Relaxed structures from a DFT study of the etch step *TaO + *F → TaOF(g) (the Ta is an adatom, and takes F from the terrace) on Ta(110) with 3.3 F per nm² on its terrace

They can include metastable forms and reference structures, such as a clean host or a free molecule. Learned potentials proposed many of the starting structures, and made any amorphous part.

A slab (F4OTa65), relaxed in r2SCAN+rVV10 with the first 32 atoms held:
70
Lattice="11.4097 0 0 -3.8032 10.7572 0 0 0 22.5" pbc="T T F"
Ta 0.951 1.345 6
Ta 3.803 1.345 6
Ta 6.656 1.345 6
Ta 9.508 1.345 6
Ta 0 4.034 6
Ta 2.852 4.034 6
Ta 5.705 4.034 6
Ta 8.557 4.034 6
Ta -0.951 6.723 6
Ta 1.902 6.723 6
Ta 4.754 6.723 6
Ta 7.606 6.723 6
Ta -1.902 9.412 6
Ta 0.951 9.412 6
Ta 3.803 9.412 6
Ta 6.656 9.412 6
Ta 0 0 8.329
Ta 2.852 0 8.329
Ta 5.705 0 8.329
Ta 8.557 0 8.329
Ta -0.951 2.689 8.329
Ta 1.902 2.689 8.329
Ta 4.754 2.689 8.329
Ta 7.606 2.689 8.329
Ta -1.902 5.379 8.329
Ta 0.951 5.379 8.329
Ta 3.803 5.379 8.329
Ta 6.656 5.379 8.329
Ta -2.852 8.068 8.329
Ta 0 8.068 8.329
Ta 2.852 8.068 8.329
Ta 5.705 8.068 8.329
Ta 9.504 1.336 10.633
Ta 2.841 4.017 10.611
Ta 5.699 4.032 10.645
Ta 8.567 4.029 10.637
Ta 1.879 6.727 10.631
Ta 4.747 6.735 10.576
Ta 7.619 6.722 10.62
Ta -1.878 9.407 10.643
Ta 6.658 9.412 10.645
Ta 0.965 1.329 10.669
Ta 3.823 1.352 10.67
Ta 6.655 1.351 10.688
Ta 0.005 4.021 10.658
Ta -0.949 6.716 10.686
Ta 0.958 9.419 10.666
Ta 3.784 9.432 10.66
Ta 3.659 5.355 12.775
Ta 8.53 8.065 12.824
Ta 8.616 0.001 12.895
Ta 1.979 2.669 12.94
Ta 7.681 2.698 12.924
Ta 10.401 2.682 12.894
Ta 0.925 5.347 12.936
Ta 9.466 5.339 12.945
Ta 6.648 5.399 12.917
Ta 2.852 8.063 12.931
Ta 5.714 8.091 12.9
Ta -0.868 10.711 12.889
Ta 5.671 0.006 12.99
Ta 4.752 2.799 12.991
Ta 0.013 8.088 12.975
Ta -3.781 10.742 12.959
F 1.468 0.964 14.28
F 6.213 1.783 14.328
F 0.486 3.548 14.29
O 5.202 4.756 14.273
F -0.508 6.292 14.334
Ta 4.661 6.614 14.806

A slab (F4OTa65), relaxed in r2SCAN+rVV10 with the first 32 atoms held:
70
Lattice="11.4097 0 0 -3.8032 10.7572 0 0 0 22.5" pbc="T T F"
Ta 0.951 1.345 6
Ta 3.803 1.345 6
Ta 6.656 1.345 6
Ta 9.508 1.345 6
Ta 0 4.034 6
Ta 2.852 4.034 6
Ta 5.705 4.034 6
Ta 8.557 4.034 6
Ta -0.951 6.723 6
Ta 1.902 6.723 6
Ta 4.754 6.723 6
Ta 7.606 6.723 6
Ta -1.902 9.412 6
Ta 0.951 9.412 6
Ta 3.803 9.412 6
Ta 6.656 9.412 6
Ta 0 0 8.329
Ta 2.852 0 8.329
Ta 5.705 0 8.329
Ta 8.557 0 8.329
Ta -0.951 2.689 8.329
Ta 1.902 2.689 8.329
Ta 4.754 2.689 8.329
Ta 7.606 2.689 8.329
Ta -1.902 5.379 8.329
Ta 0.951 5.379 8.329
Ta 3.803 5.379 8.329
Ta 6.656 5.379 8.329
Ta -2.852 8.068 8.329
Ta 0 8.068 8.329
Ta 2.852 8.068 8.329
Ta 5.705 8.068 8.329
Ta 3.78 1.317 10.605
Ta 6.688 1.312 10.625
Ta 0.005 4.037 10.648
Ta 2.844 4.046 10.637
Ta 5.725 4.048 10.57
Ta -0.977 6.73 10.634
Ta 4.74 6.751 10.63
Ta -1.922 9.422 10.635
Ta 3.799 9.415 10.646
Ta 9.527 1.349 10.691
Ta 0.964 1.354 10.655
Ta 8.58 4.023 10.664
Ta 1.875 6.735 10.683
Ta 7.601 6.722 10.661
Ta 0.943 9.411 10.676
Ta 6.654 9.409 10.65
Ta 4.795 2.545 12.725
Ta 0.052 0.003 12.875
Ta 2.786 0.014 12.904
Ta 7.574 2.709 12.915
Ta -1.836 5.331 12.884
Ta 3.863 5.358 12.887
Ta -0.106 8.091 12.942
Ta 2.865 8.081 12.928
Ta 5.612 8.096 12.897
Ta 8.525 8.129 12.942
Ta -0.879 2.714 12.977
Ta 1.998 2.771 12.988
Ta 0.841 5.423 12.952
Ta 6.63 5.387 13.012
Ta 1.944 10.722 12.978
Ta 4.772 10.705 12.965
O 3.566 3.752 14.198
F 10.016 1.005 14.3
F 7.121 7.147 14.285
F 1.396 7.169 14.301
F 0.434 9.795 14.302
Ta 5.536 3.729 14.789

A slab (F4OTa65), relaxed in r2SCAN+rVV10 with the first 32 atoms held:
70
Lattice="11.4097 0 0 -3.8032 10.7572 0 0 0 22.5" pbc="T T F"
Ta 0.951 1.345 6
Ta 3.803 1.345 6
Ta 6.656 1.345 6
Ta 9.508 1.345 6
Ta 0 4.034 6
Ta 2.852 4.034 6
Ta 5.705 4.034 6
Ta 8.557 4.034 6
Ta -0.951 6.723 6
Ta 1.902 6.723 6
Ta 4.754 6.723 6
Ta 7.606 6.723 6
Ta -1.902 9.412 6
Ta 0.951 9.412 6
Ta 3.803 9.412 6
Ta 6.656 9.412 6
Ta 0 0 8.329
Ta 2.852 0 8.329
Ta 5.705 0 8.329
Ta 8.557 0 8.329
Ta -0.951 2.689 8.329
Ta 1.902 2.689 8.329
Ta 4.754 2.689 8.329
Ta 7.606 2.689 8.329
Ta -1.902 5.379 8.329
Ta 0.951 5.379 8.329
Ta 3.803 5.379 8.329
Ta 6.656 5.379 8.329
Ta -2.852 8.068 8.329
Ta 0 8.068 8.329
Ta 2.852 8.068 8.329
Ta 5.705 8.068 8.329
Ta -0.056 3.986 10.549
Ta 6.673 1.352 10.64
Ta 9.514 1.358 10.647
Ta 2.87 4.017 10.633
Ta 8.544 4.051 10.642
Ta 1.9 6.759 10.605
Ta 3.815 9.425 10.632
Ta 6.649 9.437 10.636
Ta 0.969 1.33 10.687
Ta 3.824 1.343 10.658
Ta 5.716 4.038 10.672
Ta -0.993 6.728 10.664
Ta 4.758 6.744 10.661
Ta 7.583 6.746 10.684
Ta -1.918 9.419 10.655
Ta 0.942 9.404 10.685
Ta 0.865 5.195 12.653
Ta 5.707 0.057 12.839
Ta -0.93 10.715 12.822
Ta 8.538 0.019 12.878
Ta -0.95 2.72 12.938
Ta 7.699 2.692 12.901
Ta 9.49 5.347 12.946
Ta 3.743 5.429 12.893
Ta 5.665 8.148 12.909
Ta 11.364 0.022 12.958
Ta 1.988 2.678 12.997
Ta 4.796 2.696 12.963
Ta 6.663 5.399 12.988
Ta 0.002 7.981 13.035
Ta 2.853 8.113 12.966
Ta 8.494 8.163 12.967
F 0.462 1.696 14.328
F 6.288 3.643 14.327
F -1.681 7.022 14.349
F 7.009 7.106 14.334
O 1.539 7.842 14.584
Ta 1.878 5.998 14.818

A slab (F4OTa65, net moment 0.6 μB), relaxed in r2SCAN+rVV10 with the first 32 atoms held:
70
Lattice="11.4097 0 0 -3.8032 10.7572 0 0 0 22.5" pbc="T T F"
Ta 0.951 1.345 6
Ta 3.803 1.345 6
Ta 6.656 1.345 6
Ta 9.508 1.345 6
Ta 0 4.034 6
Ta 2.852 4.034 6
Ta 5.705 4.034 6
Ta 8.557 4.034 6
Ta -0.951 6.723 6
Ta 1.902 6.723 6
Ta 4.754 6.723 6
Ta 7.606 6.723 6
Ta -1.902 9.412 6
Ta 0.951 9.412 6
Ta 3.803 9.412 6
Ta 6.656 9.412 6
Ta 0 0 8.329
Ta 2.852 0 8.329
Ta 5.705 0 8.329
Ta 8.557 0 8.329
Ta -0.951 2.689 8.329
Ta 1.902 2.689 8.329
Ta 4.754 2.689 8.329
Ta 7.606 2.689 8.329
Ta -1.902 5.379 8.329
Ta 0.951 5.379 8.329
Ta 3.803 5.379 8.329
Ta 6.656 5.379 8.329
Ta -2.852 8.068 8.329
Ta 0 8.068 8.329
Ta 2.852 8.068 8.329
Ta 5.705 8.068 8.329
Ta 9.502 1.338 10.632
Ta 2.833 4.012 10.604
Ta 5.695 4.033 10.644
Ta 8.563 4.03 10.638
Ta 1.878 6.726 10.632
Ta 4.743 6.739 10.575
Ta 7.616 6.724 10.624
Ta -1.874 9.407 10.644
Ta 6.662 9.419 10.639
Ta 0.967 1.329 10.669
Ta 3.827 1.351 10.674
Ta 6.656 1.351 10.689
Ta 0.001 4.02 10.657
Ta -0.95 6.714 10.688
Ta 0.961 9.417 10.669
Ta 3.786 9.431 10.666
Ta 3.646 5.361 12.762
Ta 8.535 8.066 12.825
Ta 8.62 0.011 12.897
Ta 1.978 2.668 12.936
Ta 7.675 2.697 12.926
Ta 10.396 2.682 12.892
Ta 0.917 5.342 12.936
Ta 9.46 5.34 12.949
Ta 6.637 5.395 12.918
Ta 5.718 8.099 12.881
Ta -0.866 10.71 12.891
Ta 5.673 0.002 12.994
Ta 4.748 2.815 12.996
Ta 0.011 8.085 12.977
Ta 2.849 8.052 12.958
Ta -3.779 10.741 12.96
O 5.167 4.738 14.238
F 1.47 0.966 14.279
F 6.209 1.781 14.329
F 0.484 3.546 14.288
F -0.511 6.288 14.337
Ta 4.683 6.65 14.797

A slab (F3Ta64), relaxed in r2SCAN+rVV10 with the first 32 atoms held:
67
Lattice="11.4097 0 0 -3.8032 10.7572 0 0 0 22.5" pbc="T T F"
Ta 0.951 1.345 6
Ta 3.803 1.345 6
Ta 6.656 1.345 6
Ta 9.508 1.345 6
Ta 0 4.034 6
Ta 2.852 4.034 6
Ta 5.705 4.034 6
Ta 8.557 4.034 6
Ta -0.951 6.723 6
Ta 1.902 6.723 6
Ta 4.754 6.723 6
Ta 7.606 6.723 6
Ta -1.902 9.412 6
Ta 0.951 9.412 6
Ta 3.803 9.412 6
Ta 6.656 9.412 6
Ta 0 0 8.329
Ta 2.852 0 8.329
Ta 5.705 0 8.329
Ta 8.557 0 8.329
Ta -0.951 2.689 8.329
Ta 1.902 2.689 8.329
Ta 4.754 2.689 8.329
Ta 7.606 2.689 8.329
Ta -1.902 5.379 8.329
Ta 0.951 5.379 8.329
Ta 3.803 5.379 8.329
Ta 6.656 5.379 8.329
Ta -2.852 8.068 8.329
Ta 0 8.068 8.329
Ta 2.852 8.068 8.329
Ta 5.705 8.068 8.329
Ta 9.506 1.35 10.632
Ta 2.876 4.013 10.638
Ta 5.706 4.033 10.636
Ta 8.55 4.04 10.637
Ta 1.917 6.702 10.638
Ta 4.749 6.728 10.643
Ta 7.597 6.731 10.635
Ta -1.88 9.41 10.649
Ta 3.801 9.415 10.647
Ta 6.654 9.426 10.639
Ta 0.965 1.343 10.685
Ta 3.826 1.321 10.652
Ta 6.663 1.342 10.654
Ta 0.015 4.029 10.68
Ta -0.942 6.714 10.68
Ta 0.962 9.389 10.651
Ta 8.494 8.12 12.818
Ta 0.008 0.01 12.947
Ta 8.58 0.051 12.88
Ta 4.827 2.635 12.883
Ta 2.033 2.65 12.941
Ta 7.607 2.75 12.885
Ta 10.382 2.716 12.89
Ta 1.047 5.312 12.936
Ta 3.83 5.322 12.879
Ta 6.627 5.418 12.881
Ta 9.418 5.42 12.919
Ta 0.041 8.023 12.949
Ta 2.869 8.015 12.866
Ta 5.675 8.118 12.867
Ta -0.846 10.671 12.905
Ta 1.932 10.693 12.889
F 1.486 0.952 14.266
F 0.492 3.528 14.258
F -0.452 6.195 14.282

A slab (F4OTa65), relaxed in r2SCAN+rVV10 with the first 32 atoms held:
70
Lattice="11.4097 0 0 -3.8032 10.7572 0 0 0 22.5" pbc="T T F"
Ta 0.951 1.345 6
Ta 3.803 1.345 6
Ta 6.656 1.345 6
Ta 9.508 1.345 6
Ta 0 4.034 6
Ta 2.852 4.034 6
Ta 5.705 4.034 6
Ta 8.557 4.034 6
Ta -0.951 6.723 6
Ta 1.902 6.723 6
Ta 4.754 6.723 6
Ta 7.606 6.723 6
Ta -1.902 9.412 6
Ta 0.951 9.412 6
Ta 3.803 9.412 6
Ta 6.656 9.412 6
Ta 0 0 8.329
Ta 2.852 0 8.329
Ta 5.705 0 8.329
Ta 8.557 0 8.329
Ta -0.951 2.689 8.329
Ta 1.902 2.689 8.329
Ta 4.754 2.689 8.329
Ta 7.606 2.689 8.329
Ta -1.902 5.379 8.329
Ta 0.951 5.379 8.329
Ta 3.803 5.379 8.329
Ta 6.656 5.379 8.329
Ta -2.852 8.068 8.329
Ta 0 8.068 8.329
Ta 2.852 8.068 8.329
Ta 5.705 8.068 8.329
Ta 0.954 1.337 10.639
Ta 9.498 1.342 10.641
Ta 2.827 4.011 10.588
Ta 8.573 4.03 10.647
Ta -0.959 6.724 10.646
Ta 1.874 6.744 10.647
Ta 4.744 6.735 10.578
Ta 7.62 6.727 10.623
Ta 6.642 9.429 10.624
Ta 3.811 1.352 10.666
Ta 6.651 1.356 10.681
Ta -0.001 4.039 10.665
Ta 5.696 4.033 10.659
Ta -1.893 9.413 10.68
Ta 0.949 9.436 10.67
Ta 3.772 9.42 10.68
Ta 3.648 5.378 12.753
Ta -0.001 8.068 12.846
Ta 8.592 0 12.874
Ta 11.377 0.016 12.881
Ta 10.47 2.634 12.949
Ta 1.931 2.679 12.88
Ta 7.706 2.66 12.922
Ta 0.9 5.424 12.95
Ta 6.655 5.402 12.919
Ta 9.491 5.364 12.867
Ta 5.716 8.06 12.864
Ta 2.843 0.06 12.961
Ta 5.67 0.057 12.966
Ta 4.689 2.806 12.998
Ta 8.537 8.004 12.964
Ta 2.785 8.092 13.145
F 6.17 1.857 14.317
F 0.476 3.704 14.288
O 5.208 4.766 14.257
F -2.383 9.745 14.283
Ta 4.65 6.621 14.84
F 3.155 7.838 15.318

A slab (F4OTa65), relaxed in r2SCAN+rVV10 with the first 32 atoms held:
70
Lattice="11.4097 0 0 -3.8032 10.7572 0 0 0 22.5" pbc="T T F"
Ta 0.951 1.345 6
Ta 3.803 1.345 6
Ta 6.656 1.345 6
Ta 9.508 1.345 6
Ta 0 4.034 6
Ta 2.852 4.034 6
Ta 5.705 4.034 6
Ta 8.557 4.034 6
Ta -0.951 6.723 6
Ta 1.902 6.723 6
Ta 4.754 6.723 6
Ta 7.606 6.723 6
Ta -1.902 9.412 6
Ta 0.951 9.412 6
Ta 3.803 9.412 6
Ta 6.656 9.412 6
Ta 0 0 8.329
Ta 2.852 0 8.329
Ta 5.705 0 8.329
Ta 8.557 0 8.329
Ta -0.951 2.689 8.329
Ta 1.902 2.689 8.329
Ta 4.754 2.689 8.329
Ta 7.606 2.689 8.329
Ta -1.902 5.379 8.329
Ta 0.951 5.379 8.329
Ta 3.803 5.379 8.329
Ta 6.656 5.379 8.329
Ta -2.852 8.068 8.329
Ta 0 8.068 8.329
Ta 2.852 8.068 8.329
Ta 5.705 8.068 8.329
Ta 0.929 1.336 10.612
Ta 9.482 1.349 10.638
Ta -0.011 4.007 10.61
Ta 5.714 4.048 10.643
Ta 8.552 4.035 10.641
Ta -0.957 6.69 10.645
Ta 1.904 6.695 10.63
Ta 4.779 6.729 10.624
Ta 7.61 6.707 10.635
Ta 3.817 9.474 10.579
Ta 3.79 1.355 10.688
Ta 6.628 1.371 10.652
Ta 2.856 4.031 10.72
Ta -1.908 9.399 10.679
Ta 0.931 9.431 10.661
Ta 6.662 9.412 10.694
Ta 2.963 8.245 12.726
Ta 5.686 0.05 12.947
Ta 8.49 0.07 12.929
Ta 11.353 0.121 12.942
Ta 1.811 2.55 12.94
Ta 4.804 2.716 12.936
Ta 7.588 2.675 12.915
Ta 10.381 2.744 12.886
Ta 0.916 5.273 12.93
Ta 6.718 5.348 12.892
Ta -1.907 5.394 12.922
Ta 0.082 7.918 12.922
Ta 8.564 7.995 12.907
Ta -0.959 10.63 12.899
Ta 3.848 5.547 13.001
Ta 5.74 8.035 12.982
F -2.582 9.694 14.259
F 6.114 9.794 14.277
F 3.287 2.742 14.412
O 2.356 5.4 14.471
Ta 2.012 7.226 14.935
F 1.734 8.188 16.531

A slab (F4OTa65), relaxed in r2SCAN+rVV10 with the first 32 atoms held:
70
Lattice="11.4097 0 0 -3.8032 10.7572 0 0 0 22.5" pbc="T T F"
Ta 0.951 1.345 6
Ta 3.803 1.345 6
Ta 6.656 1.345 6
Ta 9.508 1.345 6
Ta 0 4.034 6
Ta 2.852 4.034 6
Ta 5.705 4.034 6
Ta 8.557 4.034 6
Ta -0.951 6.723 6
Ta 1.902 6.723 6
Ta 4.754 6.723 6
Ta 7.606 6.723 6
Ta -1.902 9.412 6
Ta 0.951 9.412 6
Ta 3.803 9.412 6
Ta 6.656 9.412 6
Ta 0 0 8.329
Ta 2.852 0 8.329
Ta 5.705 0 8.329
Ta 8.557 0 8.329
Ta -0.951 2.689 8.329
Ta 1.902 2.689 8.329
Ta 4.754 2.689 8.329
Ta 7.606 2.689 8.329
Ta -1.902 5.379 8.329
Ta 0.951 5.379 8.329
Ta 3.803 5.379 8.329
Ta 6.656 5.379 8.329
Ta -2.852 8.068 8.329
Ta 0 8.068 8.329
Ta 2.852 8.068 8.329
Ta 5.705 8.068 8.329
Ta 0.946 1.337 10.639
Ta 3.811 1.322 10.624
Ta 9.491 1.369 10.648
Ta 2.855 3.989 10.615
Ta 8.57 4.046 10.647
Ta 1.898 6.692 10.637
Ta 4.746 6.699 10.631
Ta 7.619 6.731 10.623
Ta 0.94 9.393 10.642
Ta 6.664 9.474 10.569
Ta 6.66 1.368 10.685
Ta 0.004 4.03 10.668
Ta 5.712 4.032 10.72
Ta -0.949 6.71 10.651
Ta -1.893 9.405 10.676
Ta 3.781 9.432 10.672
Ta 5.783 8.271 12.728
Ta 1.889 10.634 12.837
Ta 11.362 0.038 12.908
Ta 2.864 0.05 12.945
Ta 1.942 2.647 12.878
Ta 3.75 5.285 12.914
Ta 9.486 5.376 12.877
Ta -0.002 8.027 12.871
Ta 8.573 0.085 12.95
Ta 4.732 2.522 12.971
Ta -0.926 2.644 12.964
Ta 7.695 2.748 12.959
Ta 0.952 5.41 12.952
Ta 6.662 5.57 13.009
Ta 2.849 7.928 12.952
Ta 8.57 8.016 12.962
F 0.472 3.714 14.29
F -2.373 9.769 14.272
F 6.191 2.82 14.447
O 5.161 5.427 14.472
Ta 4.798 7.251 14.934
F 4.58 8.207 16.542
